Bi1.25Cr0.75Te3 [R-3m], random alloy; r²SCAN+rVV10; formation energy: -0.29 eV per atom
CdSnAs0.5P1.5 [I-42d], random alloy; r²SCAN+rVV10; formation energy: -0.17 eV per atom
BaSn₀.₂₃₈Zr₀.₇₆₂O₃ [Pm3̄m, cubic], random mixed crystal; r2SCAN meta-GGA; formation energy: -3.34 eV per atom
perovskite SrHfS3 [Pnma]; r2SCAN meta-GGA; formation energy: -2.09 eV per atom
Co₀.₂₆₇Fe₀.₇₃₃Ti₂S₄ [C2/m, monoclinic], random mixed crystal; r2SCAN meta-GGA (remark: One of its two starts of the spins gave no result, and may have been far lower, so its energies are only upper limits); formation energy: -1.33 eV per atom
Mg₀.₈₉₁Hg₀.₁₀₉S [F4̄3m, cubic], random mixed crystal; r²SCAN+rVV10; formation energy: -1.48 eV per atom
Mn₀.₀₆₂Sn₀.₉₃₈S [Pnma, orthorhombic], random mixed crystal; r²SCAN+rVV10; formation energy: -0.53 eV per atom
PtSe1.771S0.229 [P-3m1], random alloy; r²SCAN+rVV10; formation energy: -0.44 eV per atom